First-principles data

Crystal  Space group  Case  Theory  Remark  Result
IrSi  Pnma  cleavage on the (010) plane, MnP-type structure, axes b < a < c, cut between atomic planes 1.63 Å apart, with Ir and Si outermost on both sides  DFT-r2SCAN  -  broken-bond density 28.8 per nm²; longitudinal elastic constant normal to the plane 228 GPa
α-Al2O3  R-3c  Ru on Al's site, charge +2, spin 3/2, about C3 symmetry  DD-PBE0 on HSE06 geometries  -  total spin population on the Al atoms 0.04 electrons; total spin population on the O atoms 0.80 electrons; total spin population on the Ru atoms 2.16 electrons
scission of SiH3CH3* into CH3* and SiH3* on Si-terminated MoSi2 (112) in its tetragonal form, precovered with 1.8 C6H6 per nm²  -  1.65 nm² cell  r2SCAN+rVV10//rev-vdW-DF2  the same calculation in rev-vdW-DF2 missed its lab check on clean surfaces' barriers  reaction barrier measured from the adsorbed reactant 1.66 eV; E_a,app (from the gas-phase reactant) 1.25 eV
clean (111) surface of palladium  -  surface Pd atom (bonded to 9 Pd, and to Mo of the adsorbate; 0.1 Å below the adsorbate-free surface's top heavy atom; one of 2 alike) beside the adsorbed product of the step MoCl5 → MoCl4* + Cl*, coverage 0.95 per nm²  r2SCAN ΔSCF on r2SCAN+rVV10 geometries  its lab check passed, but had no case like this; may be in another magnetic state; the product may have lower forms; may include a change of magnetic state  E_B(Pd 3d5/2) (E_F = 0, calibrated to one experimental line) 335.51 eV; Pd 3d5/2 core-level shift with respect to the substrate line 0.43 eV; relaxation contribution to the Pd 3d5/2 chemical shift with respect to the substrate peak 0.02 eV
monoclinic HfO2  P21/c  vacancy of Hf next to a vacancy of O, on the O site with 3 Hf neighbours at a mean 2.08 Å, net spin 0 μB at charge -2 and 1 μB at charge -3, in a metastable form at charge -2  DFT-HSE06  the host also self-traps holes; such values missed their lab check  luminescence band width at 0 K for capture of a hole by the defect with charge -3 0.51 eV
polar orthorhombic (Pca21) Hf0.5Zr0.5O2 with Gd on 12.5% of the cation sites and F on 6.25% of the anion sites  -  stress-free, one quasi-random Hf14Zr14Gd4O60F4 cell, uniform polarization reversal with oxygen crossing the cation planes, through Pbcm  DFT-PBEsol  not checked against measurements  polarization switching barrier 140.8 meV per formula unit; ΔE(reversed − initial), same dopant site occupancy 1.9 meV per formula unit; P_s along c (ΔP/2) 64.1 μC cm⁻²
reaction of TiH2Cl2 with H2 to form TiH3Cl and HCl in the gas phase  -  -  ωB97X-D3(BJ)  -  298 K reaction entropy at 1 bar 18.8 J/(mol K); ΔZPE of reaction 1.8 kJ/mol
hcp-Ru (21-31) twin boundary (solute: Co)  -  substituting for Ru, 3.21 solute atoms per nm²  r2SCAN + Landauer transport  this method missed its lab check on pure metals' clean boundaries; what a magnetic solute adds depends strongly on the functional; the functionals differ on the solute's moment; may not be converged  impurity-induced excess boundary resistance (resistance × area) 0.023 fΩ m²; area-normalized resistance 0.790 fΩ m²; mean electron reflection probability 54.5 %; Landauer conductance divided by cross-sectional area 0.6896 ×10¹⁵ S/m²